compound; symmetry; method; ΔE_f [eV per atom]
Pt12In2AlGa; I4/mmm, #139; GGA-PBEsol; -0.47
Nb2SSeTe2; P3m1, #156; r2SCAN+rVV10; -0.82
MgZn6Te7; R3m, #160; PET-MAD-S 1.6+D3(BJ) (machine-learned potential); -0.63
Pb2Al2O5; Immm, #71; MACE-MPA-0 (machine-learned potential); -1.96